DFT results

| formula | space group | theory | volume [Å³/atom] |
|---|---|---|---|
| Cd4SbAs3Br4 | #8 | rVV10 | 30 |